Calculated properties

An O atom (bonded to 2 In and 1 Zn at 1.97 to 2.15 Å) in amorphous InGaZnO4 of low density (4.75 g/cm³) (defect-free, quenched sample 3) was studied in LAK on r2SCAN geometries (remark: such values missed their lab check; a learned potential made the glass), where its ¹⁷O quadrupole coupling constant (C_Q) equals 5.96 MHz.